Computed values

[DFT (r2SCAN)] Ca2Zn5Si3 (P-4m2): maximum ρλ over the transport axes = 51.7 ×10⁻¹⁶ Ω m²
[r2SCAN+rVV10] Nd3TiSb5 (P6_3/mcm), Sb-121 Moessbauer spectrometry: ⟨δ⟩ relative to InSb = 0.28 mm/s
[DFT (r2SCAN)] NiPt2Cu (R-3m): atomic volume = 13.5 Å³/atom
[DFT (r2SCAN)] ZrFe4Pd (F-43m): atomic volume = 13.9 Å³/atom